First-principles data

Compound; Space group; System; Method; Remark; Δρ_0/c in the dilute limit [μΩ cm per at.%]
platinum dialuminide; Fm-3m, cubic; aluminum interstitial (Al_i); LAK + defect scattering theory; not checked against measurements; 2.96